At the r2SCAN+rVV10 level, wurtzite Al0.67Sc0.33N with Ca on 8.33% of the cation sites and Hf on 8.33% of the cation sites (stress-free, one quasi-random Al24Sc16Hf4Ca4N48 cell) shows a mean internal parameter u of 0.4094.